Crystal & Space group & Functional & Distance to the next valence band of its spin [eV] \\
\hline
monoclinic K2MoBr5Cl & C2, no. 5 & r2SCAN+U+rVV10 & 0.00 \\